Calculated properties

| Formula | Symmetry | System | Theory | Remark | Result |
|---|---|---|---|---|---|
| 4H-SiC | - | C-Sc pair (C_i–Sc_Si), 4H polytype, charge +1, on the Si site with 4 C at 1.88 to 1.89 Å and the C site with 4 Si at 1.89 Å, atom: Sc with 6 C at 2.07 to 2.70 Å and 3 Si at 2.69 Å, part of the defect | HSE06 ΔSCF on r²SCAN geometries | such values missed their lab check, which had only other elements | Sc 2p BE shift referenced to the scandium-on-silicon defect with charge -1 0.70 eV |
| HfZrO4 | #7 | H-Sc pair (H_i–Sc_Hf), polar orthorhombic phase, Hf and Zr in alternate (001) planes, charge -2, atom: Sc with 7 O at 2.13 to 2.41 Å, part of the defect | PBEsol ΔSCF on r²SCAN geometries | such values missed their lab check, which had only other elements | Sc 2p BE shift referenced to the scandium-on-hafnium defect with charge -1 0.03 eV |
| wurtzite AlN | P63mc | Sc on Al's site next to Si on Al's site, charge +1, atom: Sc with 4 N at 2.03 to 2.09 Å, part of the defect | r²SCAN ΔSCF | such values missed their lab check, which had only other elements | Sc 2p BE shift referenced to the scandium-on-aluminum defect with charge 0 0.64 eV; initial-state Sc 2p binding-energy shift with respect to the Sc_Al defect with charge 0 0.66 eV; final-state contribution to the Sc 2p core-level shift relative to Sc on the Al site in charge state 0 -0.02 eV |
| m-ZrO2 | - | Sc-Cl pair (Sc_Zr–Cl_O), charge +2, on the O site with 3 Zr at 2.05 to 2.16 Å, atom: Sc with 6 O at 2.00 to 2.34 Å and 1 Cl at 2.45 Å, part of the defect | r²SCAN ΔSCF | such values missed their lab check, which had only other elements | Sc 2p BE shift referenced to the scandium-on-zirconium defect with charge -1 0.55 eV; initial-state Sc 2p binding-energy shift with respect to the Sc_Zr defect with charge -1 0.60 eV; final-state contribution to the Sc 2p core-level shift relative to Sc on the Zr site in charge state -1 -0.05 eV |
| GaN | - | N-Sc pair (N_i–Sc_Ga), charge -1, atom: Sc with 5 N at 1.99 to 2.12 Å, part of the defect | r²SCAN ΔSCF | such values missed their lab check, which had only other elements | Sc 2p BE shift referenced to the scandium-on-gallium defect with charge 0 -1.27 eV; initial-state Sc 2p binding-energy shift with respect to the Sc_Ga defect with charge 0 -1.21 eV; final-state contribution to the Sc 2p core-level shift relative to Sc on the Ga site in charge state 0 -0.06 eV |